Relaxed structures from a DFT study of these cases:
- (cyclopentadienyl)tris(dimethylamido)zirconium adsorbed on a full inhibitor layer of aniline (bound by aniline → C6H6N* + ½ H2; 4.5 per nm²) on bare TiN(100)
- the reaction ZrCp(NMe2)3 → Zr(C5H5)(NMe2)2* + NMe2* (ZrCp(NMe2)3 = (cyclopentadienyl)tris(dimethylamido)zirconium) at a full inhibitor layer of aniline (bound by aniline → C6H6N* + ½ H2; 4.5 per nm²) on bare TiN(100)
- the reaction [C6H6N]* + ZrCp(NMe2)3 → NMe2* + [C6H6N]Zr(C5H5)(NMe2)2 (ZrCp(NMe2)3 = (cyclopentadienyl)tris(dimethylamido)zirconium) at a full inhibitor layer of aniline (bound by aniline → C6H6N* + ½ H2; 4.5 per nm²) on bare TiN(100)
- (cyclopentadienyl)tris(dimethylamido)zirconium adsorbed on a full inhibitor layer of aniline (bound by aniline → C6H6N* + ½ H2; 4.5 per nm²), less one molecule per cell, on bare TiN(100)
- the reaction ZrCp(NMe2)3 → Zr(C5H5)(NMe2)2* + NMe2* (ZrCp(NMe2)3 = (cyclopentadienyl)tris(dimethylamido)zirconium) at a full inhibitor layer of aniline (bound by aniline → C6H6N* + ½ H2; 4.5 per nm²), less one molecule per cell, on bare TiN(100)
- the reaction [C6H6N]* + ZrCp(NMe2)3 → NMe2* + [C6H6N]Zr(C5H5)(NMe2)2* (ZrCp(NMe2)3 = (cyclopentadienyl)tris(dimethylamido)zirconium) at a full inhibitor layer of aniline (bound by aniline → C6H6N* + ½ H2; 4.5 per nm²), less one molecule per cell, on bare TiN(100)

They can include metastable forms and reference structures, such as a clean host or a free molecule. Learned potentials proposed many of the starting structures, and made any amorphous part.

A slab (C59H71N91Ti80Zr), relaxed in r2SCAN+rVV10 with the first 80 atoms held:
302
Lattice="13.3585 0 0 0 13.3585 0 0 0 32.5" pbc="T T F"
N 0 0 6
N 6.679 0 6
Ti 4.676 0.668 6
Ti 11.355 0.668 6
N 2.672 1.336 6
N 9.351 1.336 6
Ti 0.668 2.004 6
Ti 7.347 2.004 6
N 5.343 2.672 6
N 12.023 2.672 6
Ti 3.34 3.34 6
Ti 10.019 3.34 6
N 1.336 4.008 6
N 8.015 4.008 6
Ti 6.011 4.676 6
Ti 12.691 4.676 6
N 4.008 5.343 6
N 10.687 5.343 6
Ti 2.004 6.011 6
Ti 8.683 6.011 6
N 0 6.679 6
N 6.679 6.679 6
Ti 4.676 7.347 6
Ti 11.355 7.347 6
N 2.672 8.015 6
N 9.351 8.015 6
Ti 0.668 8.683 6
Ti 7.347 8.683 6
N 5.343 9.351 6
N 12.023 9.351 6
Ti 3.34 10.019 6
Ti 10.019 10.019 6
N 1.336 10.687 6
N 8.015 10.687 6
Ti 6.011 11.355 6
Ti 12.691 11.355 6
N 4.008 12.023 6
N 10.687 12.023 6
Ti 2.004 12.691 6
Ti 8.683 12.691 6
Ti 0 0 8.112
Ti 6.679 0 8.112
N 4.676 0.668 8.112
N 11.355 0.668 8.112
Ti 2.672 1.336 8.112
Ti 9.351 1.336 8.112
N 0.668 2.004 8.112
N 7.347 2.004 8.112
Ti 5.343 2.672 8.112
Ti 12.023 2.672 8.112
N 3.34 3.34 8.112
N 10.019 3.34 8.112
Ti 1.336 4.008 8.112
Ti 8.015 4.008 8.112
N 6.011 4.676 8.112
N 12.691 4.676 8.112
Ti 4.008 5.343 8.112
Ti 10.687 5.343 8.112
N 2.004 6.011 8.112
N 8.683 6.011 8.112
Ti 0 6.679 8.112
Ti 6.679 6.679 8.112
N 4.676 7.347 8.112
N 11.355 7.347 8.112
Ti 2.672 8.015 8.112
Ti 9.351 8.015 8.112
N 0.668 8.683 8.112
N 7.347 8.683 8.112
Ti 5.343 9.351 8.112
Ti 12.023 9.351 8.112
N 3.34 10.019 8.112
N 10.019 10.019 8.112
Ti 1.336 10.687 8.112
Ti 8.015 10.687 8.112
N 6.011 11.355 8.112
N 12.691 11.355 8.112
Ti 4.008 12.023 8.112
Ti 10.687 12.023 8.112
N 2.004 12.691 8.112
N 8.683 12.691 8.112
Ti 4.7 0.651 10.22
Ti 11.379 0.651 10.223
N 2.678 1.33 10.235
N 9.357 1.33 10.238
Ti 0.669 2.002 10.231
Ti 7.35 2.004 10.232
N 5.338 2.678 10.242
N 12.017 2.677 10.241
Ti 3.311 3.356 10.222
Ti 9.99 3.354 10.221
Ti 6.056 4.687 10.23
Ti 12.735 4.686 10.229
N 4.007 5.343 10.249
N 10.687 5.343 10.249
Ti 1.96 6.004 10.221
Ti 8.64 6.005 10.221
Ti 4.699 7.33 10.221
Ti 11.38 7.331 10.222
N 2.678 8.009 10.236
N 9.358 8.01 10.237
Ti 0.67 8.683 10.231
Ti 7.349 8.683 10.231
N 5.338 9.357 10.241
N 12.018 9.357 10.242
Ti 3.311 10.034 10.222
Ti 9.991 10.035 10.222
Ti 6.056 11.366 10.228
Ti 12.736 11.367 10.231
N 4.007 12.023 10.248
N 10.687 12.023 10.249
Ti 1.96 12.683 10.222
Ti 8.64 12.685 10.221
N 6.677 0.007 10.258
N 13.356 0.006 10.26
N 1.338 4.001 10.256
N 8.018 4.002 10.255
N 6.677 6.686 10.258
N 13.356 6.685 10.259
N 1.338 10.681 10.256
N 8.018 10.682 10.254
Ti 2.667 1.342 12.22
Ti 9.339 1.341 12.229
Ti 5.352 2.664 12.225
Ti 12.03 2.664 12.224
Ti 3.999 5.344 12.238
Ti 10.682 5.347 12.239
Ti 2.663 8.021 12.224
Ti 9.343 8.022 12.225
Ti 5.352 9.343 12.223
Ti 12.032 9.341 12.224
Ti 4.001 12.024 12.238
Ti 10.681 12.025 12.239
N 4.645 0.669 12.324
N 11.325 0.669 12.328
N 0.669 2.004 12.331
N 7.35 2.008 12.333
N 3.36 3.33 12.338
N 10.042 3.333 12.33
N 6.006 4.68 12.341
N 12.682 4.677 12.345
N 2.016 6.015 12.324
N 8.695 6.018 12.324
N 4.645 7.348 12.325
N 11.326 7.348 12.329
N 0.671 8.685 12.329
N 7.35 8.687 12.332
N 3.361 10.011 12.334
N 10.041 10.011 12.334
N 6.004 11.359 12.338
N 12.685 11.359 12.343
N 2.016 12.695 12.326
N 8.694 12.697 12.324
Ti 1.366 3.998 12.533
Ti 8.053 4.007 12.531
Ti 6.65 6.67 12.521
Ti 13.331 6.664 12.519
Ti 1.37 10.682 12.536
Ti 8.048 10.685 12.531
Ti 6.649 13.349 12.518
Ti 13.33 13.35 12.533
H 2.691 1.664 14.429
H 9.659 1.822 14.407
H 2.885 8.432 14.422
H 9.509 8.444 14.434
N 6.575 0.171 14.487
N 13.26 0.173 14.502
N 1.427 4.043 14.499
N 8.143 4.048 14.495
N 13.279 6.848 14.486
N 6.58 6.862 14.488
N 1.442 10.71 14.501
N 8.116 10.744 14.492
H 5.201 4.567 14.596
H 5.158 11.249 14.596
H 11.837 11.264 14.598
H 11.866 4.569 14.702
H 0.481 7.657 14.749
H 0.447 0.985 14.788
H 7.13 0.975 14.775
H 1.058 4.942 14.811
H 7.75 4.926 14.833
H 7.121 7.678 14.771
H 1.05 11.591 14.83
H 7.742 11.639 14.806
C 2.429 2.024 15.421
C 9.197 2.034 15.371
C 2.481 8.697 15.399
C 9.113 8.724 15.409
C 8.464 3.226 15.542
C 5.25 5.108 15.535
C 5.205 11.799 15.531
C 11.903 11.794 15.544
C 1.793 3.272 15.568
C 11.893 5.175 15.604
C 5.952 6.328 15.59
C 12.612 6.386 15.599
C 1.776 9.907 15.559
C 8.43 9.946 15.558
C 5.924 13.009 15.584
C 12.634 12.996 15.608
H 3.26 0.278 16.338
H 10.034 0.272 16.255
H 3.33 6.953 16.303
H 9.918 6.968 16.326
C 9.477 1.184 16.432
C 2.791 1.24 16.505
C 2.795 7.879 16.474
C 9.405 7.907 16.49
H 4.252 3.565 16.624
H 4.17 10.282 16.625
H 10.852 10.272 16.618
C 4.735 4.531 16.687
C 4.671 11.238 16.684
C 11.369 11.22 16.69
C 6.021 0.297 16.832
H 10.804 3.743 16.761
C 11.316 4.697 16.774
C 6.05 6.969 16.842
C 12.686 7.11 16.806
H 13.214 8.057 16.817
C 12.758 0.259 16.87
H 6.541 1.246 16.887
H 13.299 1.197 16.943
C 8.079 3.55 16.863
C 1.566 3.71 16.893
H 6.555 7.926 16.901
C 1.437 10.272 16.881
C 8.091 10.328 16.876
H 7.544 4.477 17.038
H 1.101 4.679 17.049
H 0.915 11.209 17.046
H 7.588 11.276 17.031
C 9.063 1.511 17.717
C 2.562 1.697 17.798
C 2.445 8.258 17.765
C 9.051 8.299 17.775
C 8.377 2.709 17.919
C 4.864 5.163 17.919
C 11.517 11.837 17.927
C 4.803 11.875 17.914
C 1.961 2.941 17.974
C 11.405 5.421 17.96
C 5.52 6.391 17.982
C 12.094 6.633 17.961
C 1.774 9.466 17.954
C 8.404 9.521 17.955
C 12.211 13.043 18.005
C 5.479 13.092 17.973
H 9.286 0.846 18.542
H 2.851 1.091 18.647
H 2.699 7.622 18.603
H 9.274 7.657 18.618
H 4.461 4.7 18.812
H 4.387 11.424 18.806
H 11.098 11.381 18.816
H 5.583 0.256 18.918
H 8.053 2.989 18.917
H 10.95 5.05 18.872
H 5.619 6.91 18.93
H 12.167 7.217 18.871
H 12.327 0.189 18.958
H 12.857 3.165 18.993
H 1.804 3.325 18.974
H 1.5 9.784 18.955
H 8.128 9.848 18.952
H 0.522 5.21 19.631
H 10.331 2.844 19.743
C 12.534 2.688 19.906
C 11.191 2.511 20.301
H 8.901 5.242 20.345
H 1.064 6.761 20.262
H 2.138 5.357 20.358
C 1.085 5.674 20.443
H 10.417 7.171 20.544
C 0.002 2.114 20.901
H 1.082 2.083 20.894
C 9.223 4.971 21.365
C 11.179 1.824 21.535
H 9.077 3.898 21.492
C 10.74 6.792 21.526
N 10.597 5.349 21.613
N 0.521 5.349 21.734
H 11.779 7.089 21.679
C 12.522 1.582 21.91
Zr 12.225 4.139 22.023
H 10.304 1.546 22.107
H 8.541 5.483 22.06
H 10.123 7.299 22.283
H 1.283 7.081 22.674
H 12.847 1.077 22.808
H 2.335 5.663 22.784
C 1.281 5.986 22.791
H 0.856 5.754 23.768
H 0.613 3.028 24.105
N 12.13 4.049 24.077
H 10.309 5.017 24.416
C 13.161 3.317 24.782
C 11.069 4.463 24.967
H 12.775 2.4 25.255
H 10.584 3.603 25.455
H 0.253 3.929 25.578
H 11.452 5.111 25.77

A slab (C59H71N91Ti80Zr), relaxed in r2SCAN+rVV10 with the first 80 atoms held:
302
Lattice="13.3585 0 0 0 13.3585 0 0 0 32.5" pbc="T T F"
N 0 0 6
N 6.679 0 6
Ti 4.676 0.668 6
Ti 11.355 0.668 6
N 2.672 1.336 6
N 9.351 1.336 6
Ti 0.668 2.004 6
Ti 7.347 2.004 6
N 5.343 2.672 6
N 12.023 2.672 6
Ti 3.34 3.34 6
Ti 10.019 3.34 6
N 1.336 4.008 6
N 8.015 4.008 6
Ti 6.011 4.676 6
Ti 12.691 4.676 6
N 4.008 5.343 6
N 10.687 5.343 6
Ti 2.004 6.011 6
Ti 8.683 6.011 6
N 0 6.679 6
N 6.679 6.679 6
Ti 4.676 7.347 6
Ti 11.355 7.347 6
N 2.672 8.015 6
N 9.351 8.015 6
Ti 0.668 8.683 6
Ti 7.347 8.683 6
N 5.343 9.351 6
N 12.023 9.351 6
Ti 3.34 10.019 6
Ti 10.019 10.019 6
N 1.336 10.687 6
N 8.015 10.687 6
Ti 6.011 11.355 6
Ti 12.691 11.355 6
N 4.008 12.023 6
N 10.687 12.023 6
Ti 2.004 12.691 6
Ti 8.683 12.691 6
Ti 0 0 8.112
Ti 6.679 0 8.112
N 4.676 0.668 8.112
N 11.355 0.668 8.112
Ti 2.672 1.336 8.112
Ti 9.351 1.336 8.112
N 0.668 2.004 8.112
N 7.347 2.004 8.112
Ti 5.343 2.672 8.112
Ti 12.023 2.672 8.112
N 3.34 3.34 8.112
N 10.019 3.34 8.112
Ti 1.336 4.008 8.112
Ti 8.015 4.008 8.112
N 6.011 4.676 8.112
N 12.691 4.676 8.112
Ti 4.008 5.343 8.112
Ti 10.687 5.343 8.112
N 2.004 6.011 8.112
N 8.683 6.011 8.112
Ti 0 6.679 8.112
Ti 6.679 6.679 8.112
N 4.676 7.347 8.112
N 11.355 7.347 8.112
Ti 2.672 8.015 8.112
Ti 9.351 8.015 8.112
N 0.668 8.683 8.112
N 7.347 8.683 8.112
Ti 5.343 9.351 8.112
Ti 12.023 9.351 8.112
N 3.34 10.019 8.112
N 10.019 10.019 8.112
Ti 1.336 10.687 8.112
Ti 8.015 10.687 8.112
N 6.011 11.355 8.112
N 12.691 11.355 8.112
Ti 4.008 12.023 8.112
Ti 10.687 12.023 8.112
N 2.004 12.691 8.112
N 8.683 12.691 8.112
Ti 4.701 0.652 10.223
Ti 11.38 0.652 10.223
N 2.678 1.33 10.238
N 9.358 1.329 10.238
Ti 0.67 2.003 10.233
Ti 7.349 2.003 10.233
N 5.338 2.679 10.243
N 12.017 2.678 10.242
Ti 3.31 3.355 10.224
Ti 9.99 3.355 10.224
Ti 6.056 4.687 10.231
Ti 12.736 4.686 10.23
N 4.008 5.343 10.25
N 10.687 5.343 10.25
Ti 1.961 6.004 10.222
Ti 8.64 6.004 10.223
Ti 4.7 7.331 10.223
Ti 11.379 7.331 10.223
N 2.678 8.009 10.237
N 9.357 8.009 10.238
Ti 0.67 8.682 10.232
Ti 7.35 8.682 10.233
N 5.338 9.358 10.242
N 12.017 9.358 10.242
Ti 3.311 10.034 10.223
Ti 9.99 10.034 10.224
Ti 6.057 11.366 10.231
Ti 12.735 11.367 10.23
N 4.008 12.023 10.249
N 10.687 12.023 10.25
Ti 1.961 12.684 10.222
Ti 8.64 12.684 10.223
N 6.677 0.006 10.26
N 13.356 0.007 10.26
N 1.338 4.002 10.256
N 8.017 4.001 10.256
N 6.677 6.685 10.26
N 13.356 6.685 10.259
N 1.338 10.681 10.255
N 8.018 10.681 10.256
Ti 2.663 1.342 12.225
Ti 9.342 1.342 12.225
Ti 5.353 2.663 12.225
Ti 12.033 2.664 12.225
Ti 4.001 5.346 12.238
Ti 10.681 5.345 12.239
Ti 2.661 8.021 12.226
Ti 9.343 8.021 12.225
Ti 5.353 9.343 12.224
Ti 12.033 9.343 12.224
Ti 4.003 12.026 12.238
Ti 10.681 12.025 12.239
N 4.646 0.669 12.327
N 11.325 0.669 12.327
N 0.671 2.006 12.331
N 7.351 2.005 12.331
N 3.361 3.332 12.335
N 10.041 3.331 12.336
N 6.005 4.679 12.344
N 12.685 4.678 12.341
N 2.016 6.015 12.324
N 8.695 6.015 12.325
N 4.646 7.349 12.327
N 11.325 7.348 12.326
N 0.671 8.687 12.329
N 7.351 8.685 12.332
N 3.362 10.012 12.331
N 10.041 10.011 12.336
N 6.006 11.358 12.343
N 12.684 11.359 12.342
N 2.016 12.697 12.323
N 8.695 12.695 12.325
Ti 1.371 4.002 12.54
Ti 8.05 4.002 12.537
Ti 6.649 6.667 12.52
Ti 13.329 6.666 12.513
Ti 1.37 10.685 12.528
Ti 8.05 10.681 12.538
Ti 6.65 13.346 12.521
Ti 13.329 13.347 12.522
H 2.888 1.761 14.431
H 9.564 1.757 14.437
H 9.561 8.438 14.441
H 2.937 8.486 14.386
N 6.587 0.169 14.491
N 13.268 0.173 14.49
N 1.439 4.034 14.504
N 8.118 4.035 14.501
N 6.587 6.852 14.491
N 13.269 6.85 14.48
N 1.446 10.725 14.492
N 8.119 10.717 14.503
H 5.134 4.592 14.624
H 11.799 4.599 14.604
H 5.139 11.267 14.616
H 11.825 11.266 14.623
H 0.471 0.976 14.77
H 7.148 0.972 14.773
H 1.042 4.914 14.829
H 7.72 4.915 14.825
H 0.481 7.645 14.763
H 7.146 7.657 14.77
H 1.047 11.6 14.828
H 7.721 11.598 14.824
C 2.492 2.031 15.409
C 9.167 2.032 15.413
C 2.509 8.715 15.36
C 9.169 8.717 15.419
C 11.885 5.141 15.542
C 1.786 9.912 15.539
C 1.781 3.238 15.566
C 8.456 3.239 15.564
C 5.219 5.134 15.562
C 5.959 6.333 15.601
C 12.635 6.333 15.586
C 8.46 9.926 15.568
C 5.213 11.811 15.553
C 11.9 11.813 15.559
C 5.952 13.01 15.598
C 12.638 13.013 15.6
H 3.371 6.963 16.24
H 3.349 0.295 16.318
H 10.028 0.302 16.331
H 10.03 6.988 16.34
C 2.825 7.881 16.423
C 2.814 1.221 16.488
C 9.49 1.228 16.496
C 9.495 7.916 16.504
H 10.825 3.65 16.649
H 4.179 3.632 16.672
C 4.7 4.579 16.724
C 11.357 4.59 16.702
H 4.16 10.313 16.657
H 10.849 10.317 16.666
C 4.682 11.259 16.712
C 11.37 11.264 16.718
C 6.082 0.292 16.847
C 12.771 0.296 16.848
C 12.784 6.964 16.837
H 6.623 1.229 16.9
H 13.312 1.234 16.898
C 1.443 3.607 16.888
C 8.115 3.613 16.884
C 6.098 6.972 16.851
H 6.638 7.91 16.9
H 13.337 7.895 16.889
C 1.44 10.255 16.865
C 8.124 10.305 16.888
H 0.915 4.542 17.049
H 7.59 4.549 17.041
H 0.911 11.186 17.042
H 7.6 11.243 17.044
C 2.46 8.235 17.715
C 2.465 1.604 17.778
C 9.14 1.615 17.784
C 9.147 8.308 17.791
C 11.535 5.215 17.932
C 1.781 9.434 17.925
C 4.837 11.894 17.939
C 11.527 11.901 17.945
C 1.788 2.808 17.965
C 8.459 2.819 17.964
C 4.872 5.208 17.953
C 5.57 6.413 18.001
C 12.255 6.408 17.987
C 8.469 9.514 17.97
C 5.538 13.098 17.993
C 12.229 13.104 17.996
H 2.708 7.591 18.546
H 2.721 0.971 18.619
H 9.396 0.987 18.628
H 9.402 7.681 18.636
H 11.118 4.771 18.829
H 4.418 11.454 18.836
H 11.108 11.463 18.842
H 5.662 0.258 18.938
H 12.357 0.266 18.94
H 4.476 4.754 18.854
H 5.713 6.929 18.945
H 12.423 6.91 18.935
H 1.508 9.72 18.934
H 1.519 3.13 18.966
H 8.182 3.144 18.961
H 8.196 9.84 18.968
H 11.803 9.021 19.486
H 2.289 5.712 19.632
H 3.871 9.239 20.046
H 13.143 4.99 20.21
H 10.768 6.955 20.427
H 13.1 9.805 20.397
H 3.905 7.537 20.508
C 12.184 9.221 20.5
C 1.913 5.484 20.62
C 0.588 5.096 20.923
C 3.72 8.543 20.884
H 11.437 9.854 21.006
H 2.163 10.728 21.055
N 12.425 8.001 21.245
C 11.203 7.24 21.397
N 2.39 8.651 21.434
H 4.491 8.776 21.637
C 2.653 5.496 21.829
H 3.696 5.752 21.935
H 10.435 7.818 21.935
C 2.141 10.011 21.89
H 11.377 6.322 21.966
Zr 0.874 7.386 22.047
C 0.505 4.888 22.32
H 1.161 10.094 22.373
H 2.894 10.336 22.625
H 12.984 4.589 22.871
C 1.785 5.13 22.877
H 2.042 5.061 23.924
N 0.622 7.946 24.025
H 11.909 8.238 24.03
H 2.684 7.748 24.374
C 12.744 8.178 24.73
C 1.751 7.904 24.926
H 12.776 9.124 25.295
H 12.521 7.381 25.46
H 1.856 8.847 25.485
H 1.664 7.095 25.672

A slab (C53H65N90Ti80Zr), relaxed in r2SCAN+rVV10 with the first 80 atoms held:
289
Lattice="13.3585 0 0 0 13.3585 0 0 0 32.5" pbc="T T F"
N 0 0 6
N 6.679 0 6
Ti 4.676 0.668 6
Ti 11.355 0.668 6
N 2.672 1.336 6
N 9.351 1.336 6
Ti 0.668 2.004 6
Ti 7.347 2.004 6
N 5.343 2.672 6
N 12.023 2.672 6
Ti 3.34 3.34 6
Ti 10.019 3.34 6
N 1.336 4.008 6
N 8.015 4.008 6
Ti 6.011 4.676 6
Ti 12.691 4.676 6
N 4.008 5.343 6
N 10.687 5.343 6
Ti 2.004 6.011 6
Ti 8.683 6.011 6
N 0 6.679 6
N 6.679 6.679 6
Ti 4.676 7.347 6
Ti 11.355 7.347 6
N 2.672 8.015 6
N 9.351 8.015 6
Ti 0.668 8.683 6
Ti 7.347 8.683 6
N 5.343 9.351 6
N 12.023 9.351 6
Ti 3.34 10.019 6
Ti 10.019 10.019 6
N 1.336 10.687 6
N 8.015 10.687 6
Ti 6.011 11.355 6
Ti 12.691 11.355 6
N 4.008 12.023 6
N 10.687 12.023 6
Ti 2.004 12.691 6
Ti 8.683 12.691 6
Ti 0 0 8.112
Ti 6.679 0 8.112
N 4.676 0.668 8.112
N 11.355 0.668 8.112
Ti 2.672 1.336 8.112
Ti 9.351 1.336 8.112
N 0.668 2.004 8.112
N 7.347 2.004 8.112
Ti 5.343 2.672 8.112
Ti 12.023 2.672 8.112
N 3.34 3.34 8.112
N 10.019 3.34 8.112
Ti 1.336 4.008 8.112
Ti 8.015 4.008 8.112
N 6.011 4.676 8.112
N 12.691 4.676 8.112
Ti 4.008 5.343 8.112
Ti 10.687 5.343 8.112
N 2.004 6.011 8.112
N 8.683 6.011 8.112
Ti 0 6.679 8.112
Ti 6.679 6.679 8.112
N 4.676 7.347 8.112
N 11.355 7.347 8.112
Ti 2.672 8.015 8.112
Ti 9.351 8.015 8.112
N 0.668 8.683 8.112
N 7.347 8.683 8.112
Ti 5.343 9.351 8.112
Ti 12.023 9.351 8.112
N 3.34 10.019 8.112
N 10.019 10.019 8.112
Ti 1.336 10.687 8.112
Ti 8.015 10.687 8.112
N 6.011 11.355 8.112
N 12.691 11.355 8.112
Ti 4.008 12.023 8.112
Ti 10.687 12.023 8.112
N 2.004 12.691 8.112
N 8.683 12.691 8.112
N 13.355 0.007 10.239
Ti 4.686 0.657 10.229
Ti 11.343 0.666 10.233
N 2.677 1.332 10.249
N 9.35 1.332 10.24
Ti 0.688 2.027 10.214
Ti 7.358 1.991 10.235
N 5.342 2.678 10.241
N 12.019 2.679 10.24
Ti 3.315 3.346 10.231
Ti 9.987 3.358 10.224
Ti 6.055 4.692 10.23
Ti 12.725 4.687 10.222
N 4.009 5.344 10.248
N 10.687 5.344 10.243
Ti 1.965 6.011 10.23
Ti 8.646 6.005 10.222
Ti 4.7 7.335 10.227
Ti 11.388 7.33 10.223
N 2.68 8.008 10.248
N 9.359 8.01 10.237
Ti 0.676 8.678 10.226
Ti 7.347 8.676 10.232
N 5.338 9.359 10.242
N 12.015 9.352 10.239
Ti 3.307 10.031 10.233
Ti 9.982 10.04 10.219
Ti 12.73 11.338 10.214
Ti 6.056 11.365 10.236
N 4.014 12.02 10.25
N 10.687 12.024 10.245
Ti 1.994 12.684 10.226
Ti 8.643 12.686 10.219
N 6.672 0.005 10.26
N 1.339 4.012 10.257
N 8.016 4 10.257
N 0.001 6.684 10.257
N 6.679 6.685 10.262
N 1.338 10.683 10.253
N 8.016 10.681 10.255
Ti 5.352 2.659 12.221
Ti 12.037 2.659 12.221
Ti 10.692 5.335 12.249
Ti 4.008 5.352 12.241
Ti 9.351 8.023 12.213
Ti 5.358 9.342 12.225
Ti 12.035 9.359 12.227
Ti 3.988 12.029 12.248
Ti 10.689 12.032 12.229
Ti 13.352 13.351 12.227
N 4.647 0.669 12.332
Ti 9.351 1.335 12.256
Ti 2.65 1.351 12.287
N 0.656 1.992 12.295
N 7.344 1.988 12.315
N 3.361 3.346 12.344
N 10.036 3.344 12.32
N 6.016 4.678 12.34
N 12.671 4.673 12.32
N 8.702 6.018 12.329
N 4.658 7.352 12.342
N 11.346 7.365 12.324
Ti 2.661 8.023 12.253
N 0.669 8.677 12.306
N 7.356 8.679 12.333
N 10.035 10.018 12.335
N 6.016 11.353 12.345
N 12.674 11.367 12.346
N 1.999 12.694 12.338
N 8.696 12.701 12.314
N 11.36 0.669 12.388
N 2.015 6.019 12.356
N 3.351 10.024 12.354
Ti 1.365 4.021 12.488
Ti 8.037 3.998 12.508
Ti 6.666 6.67 12.524
Ti 13.326 6.685 12.519
Ti 1.343 10.686 12.506
Ti 6.655 13.344 12.518
Ti 8.058 10.674 12.551
H 10.005 2.069 14.22
H 10.603 6.356 14.275
H 4.896 4.775 14.434
H 3.159 8.819 14.418
N 6.528 0.129 14.498
H 3.194 2.005 14.542
N 1.24 3.813 14.472
N 8.007 3.842 14.481
N 13.271 6.635 14.496
N 6.656 6.805 14.518
N 1.152 10.586 14.475
N 8.161 10.78 14.501
H 5.361 11.077 14.613
H 9.957 8.765 14.671
H 7.621 11.616 14.736
H 7.014 0.967 14.812
H 0.541 4.45 14.846
H 7.276 7.543 14.848
H 0.481 11.263 14.828
H 7.384 4.527 14.9
H 0.813 6.858 14.917
C 2.245 1.664 14.961
C 9.415 1.967 15.128
C 1.196 2.605 15.11
C 11.029 5.975 15.2
C 2.504 8.737 15.285
C 8.448 2.954 15.421
C 5.055 5.198 15.422
C 1.47 9.683 15.45
H 2.978 13.057 15.42
C 2.156 0.396 15.529
C 12.404 6.164 15.45
C 5.185 11.7 15.483
C 5.742 12.994 15.522
C 5.992 6.243 15.583
C 9.774 9.306 15.598
C 8.847 10.366 15.617
H 10.537 0.272 15.792
C 0.079 2.22 15.882
H 12.627 2.932 16.026
H 9.103 5.5 15.977
C 9.804 1.023 16.069
C 10.16 5.564 16.2
H 3.656 7.161 16.154
C 1.034 0.029 16.261
H 3.657 3.858 16.338
C 2.843 7.856 16.305
C 0.01 0.959 16.45
C 4.384 4.647 16.506
H 4.164 10.153 16.552
C 4.537 11.168 16.592
C 5.523 0.397 16.687
H 5.908 1.409 16.726
C 7.959 2.989 16.747
H 11.208 8.148 16.685
C 10.491 8.957 16.735
C 0.778 9.669 16.681
H 0.987 12.41 16.722
C 12.86 5.856 16.751
H 13.301 10.35 16.82
C 8.645 11.025 16.85
C 6.235 6.682 16.904
H 7.918 11.83 16.896
H 7.236 3.755 17.017
H 0.556 5.979 16.974
H 12.505 0.697 17.053
H 6.956 7.479 17.064
C 9.284 1.055 17.355
C 10.626 5.281 17.476
C 2.174 7.887 17.523
C 8.38 2.065 17.686
C 11.986 5.433 17.737
C 1.133 8.799 17.695
C 4.626 5.105 17.796
C 4.384 11.913 17.753
C 4.865 13.22 17.78
C 10.3 9.64 17.931
C 5.564 6.122 17.978
C 9.36 10.668 17.979
H 9.585 0.317 18.088
H 2.418 1.553 18.168
H 0.59 3.501 18.177
H 9.941 4.958 18.25
H 2.453 7.2 18.313
H 4.096 4.675 18.638
H 0.58 8.824 18.629
H 3.902 11.478 18.618
H 12.534 12.3 18.625
H 4.735 0.474 18.666
H 7.982 2.116 18.694
H 12.373 5.223 18.727
H 10.864 9.364 18.814
H 1.64 12.13 18.779
C 2.303 2.305 18.936
C 1.328 3.331 18.946
H 9.181 11.198 18.908
H 5.772 6.492 18.976
H 11.815 2.69 19.074
C 12.519 12.589 19.689
C 1.531 12.374 19.844
H 11.669 13.256 19.851
H 10.369 2.231 19.973
C 11.297 2.82 20.03
C 3.079 2.435 20.11
H 11 3.877 20.111
C 1.506 4.098 20.123
N 0.391 13.227 20.097
H 2.461 12.854 20.168
H 12.339 11.665 20.261
H 3.901 1.802 20.413
H 0.914 4.951 20.424
H 1.449 11.421 20.391
C 2.585 3.541 20.844
Zr 0.692 1.743 20.896
N 12.117 2.401 21.144
H 2.972 3.893 21.789
H 10.477 2.01 22.414
C 11.415 2.587 22.396
H 11.143 3.643 22.556
H 1.258 12.566 22.646
N 1.233 1.295 22.834
H 12.029 2.257 23.234
H 1.259 3.316 23.421
C 1.507 13.339 23.374
H 2.566 13.222 23.653
C 1.531 2.328 23.802
H 2.599 2.353 24.074
H 0.915 13.151 24.282
H 0.964 2.172 24.731
